Computed values

## ThB2C in No. 65, spin-orbit: if heavy
Ziman's formula (on r²SCAN's electron-phonon coupling, with PBEsol's spin-orbit correction) results
r2SCAN phonon-limited temperature coefficient of resistivity α at 300 K with any correction for spin-orbit coupling: 0.467 % per K